Compound	Symmetry	Case	Theory	Remark	Result	expt.
Al₂BPAs₂	No. 156	-	HLE16	-	electron effective mass m* 0.17 m₀	-
Pb₂Sn₂SeS₂Te	No. 8	-	vdW-DF2	-	reciprocal of the direction-averaged inverse hole effective mass 0.271 m₀; formation energy referenced to the Cm phases of Pb₂Sn₂S₃Te and Pb₂Sn₂Se₃Te -0.342 meV per atom	-
MgCd₂AsClI₂	No. 6	-	DFT-PBEsol	doubtful	mean clamped-ion dielectric constant 5.316; n∞ (orientational average) 2.306	-
MnRh₂	No. 12	-	DFT (r2SCAN)	not the ground state	net spin moment 1.2 μB/atom	-
orthorhombic silicon(IV) sulfide	-	-	DFT (LDA)	doubtful: it relaxed to a cell whose proportions differ from the given one's by over 8%	formation energy per atom -0.7 eV per atom	formation enthalpy = -250.6 kJ/mol (298 K)
Cr₆PdPtN₂	No. 225	+6.75% shear strain between [001] and [110]	DFT-PBEsol	doubtful: two programs disagree under PBEsol	net spin moment 0.2 μB/atom	-
SnBi₄S₇	No. 164	-	DFT (LDA)	-	second-order elastic constant C13 31.61 GPa; second-order elastic constant C33 59.29 GPa; second-order elastic constant C44 37.22 GPa; Poisson's ratio (Voigt–Reuss–Hill average) 0.241	-
TaAu	No. 129	-	MS-PBEl	-	mean atomic volume 17 Å^3/atom	-